Computed values

La3InO (space group Pm-3m, no. 221), same cell size and shape as Gd3InO by HSE06 => theoretical band gap 0.00 eV; vs experiment: unstrained La3InO (perovskite, Pm-3m): band gap = 0 eV (a metal, no gap)
kesterite Cu2CdGeSe4 (space group I-4, no. 82) by B3PW91 => theoretical band gap 1.26 eV; vs experiment: Cu2CdGeSe4 (α, stannite type, I-42m): band gap = 1.2 eV
K3NbO2SeS (space group Cm, no. 8) by HSE06 => theoretical band gap 3.98 eV
Ga3SbSTe5 (space group R3m, no. 160) by rev-vdW-DF2 => theoretical band gap 0.00 eV
NaScS2 (space group R-3m, no. 166), +3% [11-20] uniaxial strain by GW (G0W0 from HSE06) => theoretical band gap 3.61 eV
InAl3AsSb3 (space group R3m, no. 160), same cell size and shape as InAl3PSb3 by LDA => theoretical band gap 0.54 eV
RuPd8 (space group I4/mmm, no. 139) by HSE06 => theoretical band gap 0.00 eV
Ag2MoTe4 (space group I-42m, no. 121) by evGW0@r2SCAN => theoretical band gap 0.89 eV
Fe3AlInSi3 (space group P-1, no. 2), biaxial ε_∥ = -1%, (001) plane by PBEsol0 (remark: doubtful) => theoretical band gap 1.38 eV
SrCaZnP2 (space group Cmc21), -3% biaxial strain in the (001) plane, other dimensions held by r²SCAN => theoretical band gap 1.09 eV
LaPdCuLi (space group R3m, no. 160), +3.6% shear, axes [11-20] and [1-100] by r²SCAN => theoretical band gap 0.00 eV
Sr4ZnCdSi4O2S12 (space group P-4, no. 81), +1% [100] uniaxial strain by HSE06 => theoretical band gap 4.33 eV
Cd3HgS3Te (space group P3m1, no. 156), 4 GPa by PBEsol+U => theoretical band gap 0.00 eV
RuNi2Pt2Pd (space group P4/mmm, no. 123), biaxial ε_∥ = -2%, (001) plane by HSE06 => theoretical band gap 0.00 eV
3C-SiC (space group F-43m), -1% biaxial strain in the (111) plane by GLLB-SC => theoretical band gap 2.42 eV; vs experiment: unstrained SiC (3C, F-43m): band gap = 2.2 eV (298 K)
TiSeS4 (space group P2/m) by HSE06+D3 => theoretical band gap 1.01 eV
FePt2Ni (space group P4/mmm), +0.75% biaxial strain in the (001) plane by r2SCAN+SOC => theoretical band gap 0.00 eV
MnIn12 (space group Im-3, no. 204) by r²SCAN => theoretical band gap 0.00 eV
CaYSe2 (space group R-3m), +4.5% biaxial strain in the (0001) plane by GGA-PBEsol => theoretical band gap 0.00 eV
Mg2Ga2O5 (space group P63/mmc, no. 194) by RS-DDH => theoretical band gap 4.98 eV
Mg2Cd5Se7 (space group R3m) by HSE06 => theoretical band gap 1.88 eV
B2 CoGa (space group Pm-3m), +1.5% biaxial strain in the (111) plane, other dimensions held by GGA-PBEsol => theoretical band gap 0.00 eV
Au5Zn3 (space group P4/mmm, no. 123) by r2SCAN+SOC => theoretical band gap 0.00 eV
Sc2ZnSb4 (space group P-4m2, no. 115), biaxial ε_∥ = +1.6%, (001) plane by vdW-DF2 => theoretical band gap 0.00 eV
CsTl2OCl (space group P4/mbm) by PBEsol+D3 => theoretical band gap 0.00 eV
ZrS2 (space group P63mc, no. 186), biaxial ε_∥ = +0.5%, (0001) plane by HSE06+D3 => theoretical band gap 1.95 eV; vs experiment: unstrained ZrS2 (1T, P-3m1): band gap = 1.68 eV
Nb6NiGa (space group Pm-3, no. 200) by r²SCAN => theoretical band gap 0.00 eV
BaPd2Sb2 (space group I4/mmm), +2.4% uniaxial strain along [100] by HSE06 => theoretical band gap 0.00 eV
In3GaBSb5 (space group R3m), -3% uniaxial strain along [0001] by GGA-PBEsol => theoretical band gap 0.00 eV
CsAuHgTe2 (space group Cmme, no. 67) by GGA-PBEsol (remark: doubtful: two programs disagree under PBEsol) => theoretical band gap 0.66 eV
MgTiAu4 (space group Cmmm, no. 65) by HSE06 => theoretical band gap 0.00 eV
SnIn4Te7 (space group P-3m1, no. 164), same cell size and shape as SnSb4Te7 by r2SCAN+rVV10 => theoretical band gap 0.00 eV